When C on O's site next to interstitial H in monoclinic HfO2 [P21/c] (on the O site with 4 Hf neighbours at a mean 2.20 Å, net spin 1 μB at charge 0 and 0 μB at charge -1, in a metastable form at charge 0) is calculated with HSE06 (remark: one charge is never the lowest (negative U); the host also self-traps holes; such values missed their lab check), the FWHM at 0 K of the luminescence from hole capture by a centre of charge -1 is 0.51 eV.
We ran DD-r²SCAN on the Ru(Ga) defect in Ga1 P1 (net spin 1 μB at charge 0 and 2 μB at charge -1) (remark: the spin is unsure; such values missed their lab check) and found that its free-to-bound emission linewidth at 0 K (electron capture in charge state 0) is 0.15 eV and its FWHM at 0 K of the luminescence from hole capture by a centre of charge -1 is 0.15 eV.
When the Ptᵢ defect in alpha-quartz SiO₂ [P3₂21] (net spin 0 μB at charge +2 and 1 μB at charge +1) is calculated with HISS (remark: a lower electronic state was found; such values missed their lab check), the free-to-bound emission linewidth at 0 K (electron capture in charge state +2) is 0.65 eV and the FWHM at 0 K of the luminescence from hole capture by a centre of charge +1 is 0.54 eV.
When interstitial Si in 4H-SiC [P63mc] (net spin 1 μB at charge +1 and 0 μB at charge 0) is calculated with DD-r²SCAN (remark: a lower state was found; one charge is never the lowest (negative U); such values missed their lab check), the free-to-bound emission linewidth at 0 K (electron capture in charge state +1) is 0.40 eV and the FWHM at 0 K of the luminescence from hole capture by a centre of charge 0 is 0.42 eV.
We ran r²SCAN on Te on O's site in monoclinic ZrO2 [P21/c] (on the O site with 3 Zr neighbours at a mean 2.09 Å, net spin 0 μB at charge 0 and 1 μB at charge -1) (remark: the host also self-traps holes; such values missed their lab check) and found that its FWHM at 0 K of the luminescence from hole capture by a centre of charge -1 is 0.48 eV.
When the Mn(La) defect in hexagonal La₂O₃ (net spin 2 μB at charge +4 and 1 μB at charge +3) is calculated with HISS (remark: the spin is unsure; may be a broken-symmetry spin state; such values missed their lab check), the free-to-bound emission linewidth at 0 K (electron capture in charge state +4) is 0.47 eV.
We ran DD-r²SCAN on the Cu(Hf) defect in ordered Hf₀.₅Zr₀.₅O₂ [Pc] (net spin 2 μB at charge -1 and 1 μB at charge -2) (remark: such values missed their lab check) and found that its free-to-bound emission linewidth at 0 K (electron capture in charge state -1) is 0.57 eV.
We ran DD-r²SCAN on a vacancy of Al in alpha-Al2O3 [R-3c] (net spin 3 μB at charge 0 and 2 μB at charge -1) (remark: the spin is unsure; such values missed their lab check) and found that its FWHM at 0 K of the luminescence from hole capture by a centre of charge -1 is 0.74 eV.